Simulation summary

r²SCAN+rVV10 run on ZrF4 (β polymorph), (100) surface, ligand transfer F* + Al(CH3)3 → CH3* + AlF(CH3)2, which hands CH3 to a top Zr atom (originally bonded to 6 F; already with 2 CH3 in place of as many F), 1.54 nm² cell (remark: the saddle covers only part of the step; the saddle may be that of another motion) finished: atomic charge of the reacting F atom at the transition state from Bader analysis = -0.75 e, atomic charge of the reacting Al atom at the transition state from Bader analysis = 2.40 e, atomic charge of the reacting C atom at the transition state from Bader analysis = -0.37 e
r²SCAN+rVV10 run on ZrO2(-111) (monoclinic, fluorinated surface, 18.0 F/nm²), ligand transfer F* + SiCl3(CH3) → Cl* + SiFCl2(CH3), which hands Cl to a top Zr atom (originally bonded to 5 F and 3 O), 1.33 nm² cell (remark: the starting site has a lower form; the surface is metastable, as it has a lower form) finished: atomic charge of the reacting F atom at the transition state from Bader analysis = -0.81 e, atomic charge of the reacting Si atom at the transition state from Bader analysis = 2.97 e, atomic charge of the reacting Cl atom at the transition state from Bader analysis = -0.68 e
r²SCAN+rVV10 run on Ru(10-10) with 1.1 F per nm² on its terrace, etch step *RuF3 + *F → RuF4(g) (the Ru is an adatom, and takes F from the terrace), 0.92 nm² cell (remark: r2SCAN+rVV10's magnetism here may be an artefact) finished: atomic charge of the reacting F atom at the transition state from Bader analysis = -0.68 e